DFT results

crystal; space group; functional; first-neighbor distance r(Ga–Ga) [Å]; shortest Zr–Ga bond length [Å]; shortest Zr–Ge bond length [Å]
Ga2GeZr5; I4/mcm; DFT (r2SCAN); 2.61; 2.80; 2.95